Calculated properties

crystal	symmetry	theory	remark	result	observed
P-3m1 MgO2H2(0001) on Fm-3m K2S(111)	-	r2SCAN+rVV10	-	ideal work of separation (W_sep) 0.607 J m⁻²; shortest film–substrate distance 2.53 Å; interfacial dipole shift -0.140 eV	-
fcc Rh(111)/hexagonal Re(0001)	-	r2SCAN+rVV10	-	ideal work of separation (W_sep) 6.43 J m⁻²; shortest film–substrate distance 2.65 Å; contact potential difference 0.0605 eV	-
trigonal GeO2(10-10) grown on orthorhombic Ta3N5(110)	-	r2SCAN+rVV10 with HSE06 band edges	-	valence band step from Ta3N5 to GeO2 -2.44 eV; conduction band step from Ta3N5 to GeO2 0.754 eV	-
AlAs0.375Sb0.625/Hg0.3125Zn0.6875Te heterojunction, strained to ZnTe (110)	-	HSE06+SOC	-	valence band step from Hg0.3125Zn0.6875Te to AlAs0.375Sb0.625 -0.0891 eV; calculated band gap of AlAs0.375Sb0.625 1.47 eV; calculated band gap of Hg0.3125Zn0.6875Te 1.12 eV	-
hexagonal TaS2(0001)/cubic VH2(110), lattice match 3	-	r2SCAN+rVV10	-	ideal work of separation (W_sep) 1.93 J m⁻²; shortest film–substrate distance 2.35 Å; contact potential difference 2.32 eV	-
cubic KCl(100) grown on δ-ZnCl2(010)	-	r2SCAN+rVV10 with HSE06 band edges	-	valence band step from ZnCl2 to KCl -0.737 eV; conduction band step from ZnCl2 to KCl 0.290 eV	-
Fm-3m KF(100) on P4/mmm K2PtCl4(111)	-	r2SCAN+rVV10 with HSE06 band edges	-	valence band step from K2PtCl4 to KF -2.35 eV; conduction band step from K2PtCl4 to KF 2.98 eV	-
P63/mmc Ti2AlN(0001) on Fm-3m Li3Sb(110), fit 4	-	r2SCAN+rVV10 with HSE06 band edges	this method failed a lab check: a barrier's change between two metals on one substrate	electron barrier height 0.0386 eV; hole barrier height 0.990 eV	-
hexagonal Ti(10-10)/tetragonal LaOCl(001)	-	r2SCAN+rVV10	-	shortest film–substrate distance 2.34 Å; interfacial dipole shift 0.534 eV	-
tetragonal Ca2ZnN2(001)/zinc-blende ZnTe(110)	-	r2SCAN+rVV10	-	ideal work of separation (W_sep) 0.590 J m⁻²; shortest film–substrate distance 1.94 Å; interfacial dipole shift -1.92 eV	-
tetragonal Zn3P2(100) grown on hexagonal Si3N4(10-10)	-	r2SCAN+rVV10 with HSE06 band edges	-	valence band step from Si3N4 to Zn3P2 1.43 eV; conduction band step from Si3N4 to Zn3P2 -3.19 eV	-
cubic SrTe(100)/cubic PbTe(100)	-	r2SCAN+rVV10	-	ideal work of separation (W_sep) 0.737 J m⁻²; shortest film–substrate distance 3.30 Å; interfacial dipole shift -0.776 eV	-
tetragonal KAlF4(001) grown on rhombohedral BaSnF6(10-10)	-	r2SCAN+rVV10 with HSE06 band edges	-	valence band step from BaSnF6 to KAlF4 2.73 eV; conduction band step from BaSnF6 to KAlF4 4.68 eV	-
CsCl-type NdCd(100)/rhombohedral InF3(11-20) contact	-	r2SCAN+rVV10 with HSE06 band edges	this method failed a lab check: a barrier's change between two metals on one substrate; 4f levels left out	electron barrier height -0.0282 eV; hole barrier height 6.47 eV	-
fcc Au(111)/cubic Bi2Sn2O7(110)	-	r2SCAN+rVV10	this method failed a lab check: work of separation	ideal work of separation (W_sep) 0.620 J m⁻²	-
Cr(110) on LaPO4(010)	-	r2SCAN+rVV10	-	interlayer distance at the interface 1.59 Å	-
fluorite-type PrH2(111)/cubic GaSb(110)	-	r2SCAN+rVV10	this method failed a lab check: work of separation	ideal work of separation (W_sep) 1.17 J m⁻²	-
Ir4Zn2GaAl	P4/mmm	DFT (r2SCAN)	-	volumetric mass density 15.28 g/cc; decomposition energy (negative if stable) 5 meV per atom; atomization energy per atom 5.27 eV atom⁻¹; D(E_F) 0.21 per eV per atom	-
4H-SiC channel with an a-ZrO2 dielectric	-	r2SCAN with hybrid band edges	a learned potential made the glass; this method failed a lab check: barrier for electrons	conduction band offset (ZrO2 relative to 4H-SiC) 0.266 eV	the interface of ZrO2 with SiC (4H): conduction band offset = 1.6 eV (ZrO2's edge is the higher)
BiMg2InO6	R3	DFT (r2SCAN)	-	magnetization M 0.00 μB/atom	-
tetragonal ZrH2(101)/tetragonal SnF4(001)	-	r2SCAN+rVV10	this method failed a lab check: work of separation	ideal work of separation (W_sep) 1.78 J m⁻²	-
In0.125Ga0.875N/In0.375Ga0.625N on In0.125Ga0.875N(10−10)	-	HSE06+SOC	-	conduction band step from In0.125Ga0.875N to In0.375Ga0.625N -0.500 eV; calculated band gap of In0.125Ga0.875N 2.70 eV; calculated band gap of In0.375Ga0.625N 1.98 eV	-
Fm-3m TaC(100) on P63/mmc Ti2AlC(0001)	-	r2SCAN+rVV10	-	ideal work of separation (W_sep) 3.96 J m⁻²; shortest film–substrate distance 2.22 Å; contact potential difference -1.18 eV	-
cubic InAs(111)A grown on α-Zn2SiO4(21-31)	-	r2SCAN+rVV10 with HSE06 band edges	-	valence band step from Zn2SiO4 to InAs 3.19 eV; conduction band step from Zn2SiO4 to InAs -1.37 eV	-